Calculated properties

neutral B atom interacting with a neutral Ar atom in vacuum, ΔE = E_pair − ΣE_atom, lowest electronic state identified
functional: scalar-relativistic r²SCAN
remark: not checked against measurements
interaction energy (0.3 Å apart): 964.8 eV
interaction energy (0.35 Å apart): 671.6 eV
interaction energy (0.4 Å apart): 482.4 eV
interaction energy (0.45 Å apart): 357.8 eV
interaction energy (0.5 Å apart): 273.9 eV
interaction energy (0.6 Å apart): 172.8 eV

polar o-phase (Pca21) ZrO₂ (100) film with 4 layers of metal ions and vacuum on both sides, polar axis: c, in-plane lattice: relaxed, reference area: as cut, adsorbates: none
functional: r²SCAN+rVV10
remark: not checked against measurements
surface energy (mean of both faces): 2.1 J/m2
energy relative to the bulk monoclinic (P21/c) phase: 871.6 meV per cation
energy of the crystal that it was cut from relative to the bulk monoclinic (P21/c) phase: 34.8 meV per cation
magnitude of the difference between its faces' vacuum levels: 0.38 eV